Calculated properties

MgZrO3 in Pnma | r2SCAN | n(Zr 4d) per atom summed over filled states 1.8 | centre of gravity of the occupied Zr 4d states with respect to the top of the valence band -3.11 eV | n(O 2p) per atom summed over filled states 5.1 | centre of gravity of the occupied O 2p states with respect to the top of the valence band -1.99 eV
Pa2O3Br4 in C2/m | r2SCAN+rVV10 | n(Pa 6d) per atom summed over filled states 1.7 | centre of gravity of the occupied Pa 6d states with respect to the top of the valence band -3.56 eV | n(Pa 5f) per atom summed over filled states 1.5 | centre of gravity of the occupied Pa 5f states with respect to the top of the valence band -2.46 eV | n(O 2p) per atom summed over filled states 4.4 | centre of gravity of the occupied O 2p states with respect to the top of the valence band -3.32 eV
CrP2O6 in C2/c | r2SCAN+U | n(Cr 3d) per atom summed over filled states 4.3 | centre of gravity of the occupied Cr 3d states with respect to the top of the valence band -2.14 eV | n(P 3p) per atom summed over filled states 0.9 | centre of gravity of the occupied P 3p states with respect to the top of the valence band -8.54 eV | n(O 2p) per atom summed over filled states 4.7 | centre of gravity of the occupied O 2p states with respect to the top of the valence band -6.44 eV
PrY3S6 in P21/m | r2SCAN | n(Pr 5d) per atom summed over filled states 1.8 | n(Y 4d) per atom summed over filled states 1.7 | n(S 3p) per atom summed over filled states 4.8 | centre of gravity of the occupied S 3p states with respect to the top of the valence band -2.12 eV
Pd2Pt9Sb in P4/mmm | r2SCAN | n(Pd 4d) per atom summed over filled states 9.3 | EF-referenced center of mass of the occupied Pd 4d partial DOS -2.68 eV | n(Pt 5d) per atom summed over filled states 9.0 | EF-referenced center of mass of the occupied Pt 5d partial DOS -3.33 eV | n(Sb 5s) per atom summed over filled states 1.6 | EF-referenced center of mass of the occupied Sb 5s partial DOS -10.52 eV
EuAg5In in Pnma | r2SCAN | n(Eu 5d) per atom summed over filled states 1.7 | EF-referenced center of mass of the occupied Eu 5d partial DOS -2.84 eV | n(Eu 4f) per atom summed over filled states 6.9 | EF-referenced center of mass of the occupied Eu 4f partial DOS -0.38 eV | n(Ag 4d) per atom summed over filled states 9.8 | EF-referenced center of mass of the occupied Ag 4d partial DOS -4.93 eV
Sm(HSeO3)(SeO3)·2H2O in P2_12_12_1 | r2SCAN+rVV10 | n(O 2p) per atom summed over filled states 4.9 | centre of gravity of the occupied O 2p states with respect to the top of the valence band -2.76 eV
Mg3Ru2IrSn3 in P-62m | r2SCAN | n(Sn 5p) per atom summed over filled states 3.0 | EF-referenced center of mass of the occupied Sn 5p partial DOS -3.50 eV
C12H16O5 in P-1 | r2SCAN+rVV10 | n(C 2p) per atom summed over filled states 2.8 | centre of gravity of the occupied C 2p states with respect to the top of the valence band -4.52 eV | n(H 1s) per atom summed over filled states 0.6 | centre of gravity of the occupied H 1s states with respect to the top of the valence band -5.21 eV | n(O 2p) per atom summed over filled states 4.3 | centre of gravity of the occupied O 2p states with respect to the top of the valence band -4.06 eV
Sc4Rh7Sn6 in Im-3m | r2SCAN | n(Sc 3d) per atom summed over filled states 1.7 | EF-referenced center of mass of the occupied Sc 3d partial DOS -2.19 eV | n(Rh 4d) per atom summed over filled states 8.4 | EF-referenced center of mass of the occupied Rh 4d partial DOS -2.43 eV | n(Sn 5s) per atom summed over filled states 1.3 | EF-referenced center of mass of the occupied Sn 5s partial DOS -7.99 eV
CaGe(PO4)2 in C2/c | r2SCAN | n(O 2p) per atom summed over filled states 5.1 | centre of gravity of the occupied O 2p states with respect to the top of the valence band -2.92 eV
ThNi2Si2 in I4/mmm | r2SCAN | n(Si 3p) per atom summed over filled states 2.9 | EF-referenced center of mass of the occupied Si 3p partial DOS -3.48 eV
Ba2Ir3CuSb4 in P-4m2 | r2SCAN | n(Sb 5s) per atom summed over filled states 1.7 | EF-referenced center of mass of the occupied Sb 5s partial DOS -9.88 eV | n(Sb 5p) per atom summed over filled states 3.6 | EF-referenced center of mass of the occupied Sb 5p partial DOS -3.59 eV
PbAl2(SeO3)4 in P1 | r2SCAN | n(Se 4p) per atom summed over filled states 2.1 | centre of gravity of the occupied Se 4p states with respect to the top of the valence band -4.97 eV | n(O 2p) per atom summed over filled states 4.9 | centre of gravity of the occupied O 2p states with respect to the top of the valence band -2.89 eV
Sr2Pd5Cu2Bi in P4/mbm | r2SCAN | n(Bi 6p) per atom summed over filled states 3.6 | EF-referenced center of mass of the occupied Bi 6p partial DOS -2.99 eV
Sc2Co2AgZn5 in P4/mbm | r2SCAN | n(Zn 3d) per atom summed over filled states 10 | EF-referenced center of mass of the occupied Zn 3d partial DOS -7.49 eV
Hg2PdNpO6 in C2/m | r2SCAN+U | n(Hg 5d) per atom summed over filled states 9.9 | centre of gravity of the occupied Hg 5d states with respect to the top of the valence band -5.74 eV | n(Pd 4d) per atom summed over filled states 8.4 | centre of gravity of the occupied Pd 4d states with respect to the top of the valence band -1.97 eV | n(Np 6d) per atom summed over filled states 1.7 | centre of gravity of the occupied Np 6d states with respect to the top of the valence band -4.34 eV
C22H18Cu4I4N4S2 in P-1 | r2SCAN+rVV10 | n(C 2p) per atom summed over filled states 2.7 | centre of gravity of the occupied C 2p states with respect to the top of the valence band -6.14 eV | n(S 3p) per atom summed over filled states 3.8 | centre of gravity of the occupied S 3p states with respect to the top of the valence band -4.83 eV | n(I 5p) per atom summed over filled states 5.5 | centre of gravity of the occupied I 5p states with respect to the top of the valence band -2.80 eV
BaPtGa6 in P4/mmm | r2SCAN | n(Ba 5p) per atom summed over filled states 5.9 | EF-referenced center of mass of the occupied Ba 5p partial DOS -13.49 eV | n(Pt 5d) per atom summed over filled states 8.9 | EF-referenced center of mass of the occupied Pt 5d partial DOS -3.88 eV | n(Ga 4s) per atom summed over filled states 1.1 | EF-referenced center of mass of the occupied Ga 4s partial DOS -6.51 eV
BaLaPd8B2 in P6/mmm | r2SCAN | n(Ba 5p) per atom summed over filled states 5.9 | EF-referenced center of mass of the occupied Ba 5p partial DOS -13.17 eV | n(La 5d) per atom summed over filled states 1.9 | EF-referenced center of mass of the occupied La 5d partial DOS -3.76 eV | n(La 4f) per atom summed over filled states 0.2 | EF-referenced center of mass of the occupied La 4f partial DOS -2.93 eV
SnSiS3 in P2_1/c | r2SCAN+rVV10 | n(Sn 5s) per atom summed over filled states 1.9 | centre of gravity of the occupied Sn 5s states with respect to the top of the valence band -5.08 eV | n(Sn 5p) per atom summed over filled states 1.6 | n(Si 3p) per atom summed over filled states 2.2 | n(S 3p) per atom summed over filled states 4.6 | centre of gravity of the occupied S 3p states with respect to the top of the valence band -3.03 eV
K3SbO4 in P2/c | r2SCAN | n(O 2p) per atom summed over filled states 5.2 | centre of gravity of the occupied O 2p states with respect to the top of the valence band -1.51 eV
La2Cu2SnGe in P-6m2 | r2SCAN | n(La 5d) per atom summed over filled states 2.0 | EF-referenced center of mass of the occupied La 5d partial DOS -2.46 eV | n(La 4f) per atom summed over filled states 0.2 | EF-referenced center of mass of the occupied La 4f partial DOS -1.69 eV | n(Cu 3d) per atom summed over filled states 9.7 | EF-referenced center of mass of the occupied Cu 3d partial DOS -3.25 eV
LaPt4Ga in Cmmm | r2SCAN | n(La 5d) per atom summed over filled states 2.0 | EF-referenced center of mass of the occupied La 5d partial DOS -3.41 eV | n(La 4f) per atom summed over filled states 0.2 | EF-referenced center of mass of the occupied La 4f partial DOS -2.39 eV | n(Pt 5d) per atom summed over filled states 9.0 | EF-referenced center of mass of the occupied Pt 5d partial DOS -3.36 eV
La3Ru4Ge4 in I-43m | r2SCAN | n(Ge 4s) per atom summed over filled states 1.3 | EF-referenced center of mass of the occupied Ge 4s partial DOS -8.94 eV | n(Ge 4p) per atom summed over filled states 2.7 | EF-referenced center of mass of the occupied Ge 4p partial DOS -3.00 eV
Co3Se4O10Cl2 in C2/m | r2SCAN+U | n(Co 3d) per atom summed over filled states 7.2 | centre of gravity of the occupied Co 3d states with respect to the top of the valence band -2.55 eV | n(Se 4p) per atom summed over filled states 2.1 | centre of gravity of the occupied Se 4p states with respect to the top of the valence band -5.19 eV | n(Cl 3p) per atom summed over filled states 5.6 | centre of gravity of the occupied Cl 3p states with respect to the top of the valence band -2.23 eV
Cs5InPb8 in R-3m | r2SCAN | n(Cs 5p) per atom summed over filled states 6.0 | centre of gravity of the occupied Cs 5p states with respect to the top of the valence band -9.99 eV | n(In 5s) per atom summed over filled states 1.2 | centre of gravity of the occupied In 5s states with respect to the top of the valence band -4.91 eV | n(In 5p) per atom summed over filled states 1.9 | centre of gravity of the occupied In 5p states with respect to the top of the valence band -3.04 eV
La2Ag2In3 in C2/m | r2SCAN | n(In 5s) per atom summed over filled states 1.2 | EF-referenced center of mass of the occupied In 5s partial DOS -5.74 eV | n(In 5p) per atom summed over filled states 2.2 | EF-referenced center of mass of the occupied In 5p partial DOS -2.39 eV
Ti4CoBi2 in I4/mcm | r2SCAN | n(Bi 6p) per atom summed over filled states 3.8 | EF-referenced center of mass of the occupied Bi 6p partial DOS -3.00 eV
Sr8RhCu2 in C2/m | r2SCAN+rVV10 | n(Rh 4d) per atom summed over filled states 9.2 | EF-referenced center of mass of the occupied Rh 4d partial DOS -1.84 eV | n(Cu 3d) per atom summed over filled states 9.9 | EF-referenced center of mass of the occupied Cu 3d partial DOS -2.87 eV
LaMnAuGe2 in I-4m2 | r2SCAN | n(La 5d) per atom summed over filled states 2.2 | EF-referenced center of mass of the occupied La 5d partial DOS -2.85 eV | n(La 4f) per atom summed over filled states 0.2 | EF-referenced center of mass of the occupied La 4f partial DOS -1.90 eV | n(Mn 3d) per atom summed over filled states 5.5 | EF-referenced center of mass of the occupied Mn 3d partial DOS -3.42 eV
Na2S2O3 in P2_1/c | r2SCAN | n(S 3p) per atom summed over filled states 3.0 | centre of gravity of the occupied S 3p states with respect to the top of the valence band -2.15 eV | n(O 2p) per atom summed over filled states 4.9 | centre of gravity of the occupied O 2p states with respect to the top of the valence band -3.50 eV